Computed values

Within DFT (r2SCAN), barium zinc oxysulfide in #29 is found to have a stiffness coefficient c$_{44}$ of 16.3 GPa, a stiffness coefficient c$_{55}$ of 22.8 GPa and a stiffness coefficient c$_{66}$ of 18.0 GPa.
Ba2Ag3InSn4 in P-4m2 was studied in DFT (r2SCAN), where its electronic density of states at the Fermi level N(E$_F$) equals 0.43 per eV per atom.
K$_2$SbF$_6$ in #136 was studied in DFT (r2SCAN), where its hole effective mass in the ab plane equals 7.8 m₀ and its effective hole mass along the crystallographic c axis equals 12 m₀.
Within r2SCAN+U, Fe$_4$OF$_7$ in #4 is found to have a magnetic moment of 0.00 μB per atom.
Within r2SCAN+rVV10, Pb$_2$Na$_2$CsBr$_7$ in #139 is found to have a minimum Pb–Br interatomic distance of 2.92 angstrom, a minimum Na–Br interatomic distance of 2.97 angstrom and a minimum Cs–Br interatomic distance of 4.09 angstrom.
Within DFT (r2SCAN), filled skutterudite PrFe4Sb12 is found to have a size of the spin moment μ$_S$ per iron atom with spin-orbit interaction, neglecting 4f moments of 1.17 μ_B.
Within DFT (r2SCAN), RhRuV in #156 is found to have a saturation magnetisation μ_0M_s of 0.019 T and a P(E$_F$) of 11 %.
Within r2SCAN+rVV10, ThCuRbSe$_3$ in #63 is found to have an average electron effective mass of 0.96 m₀.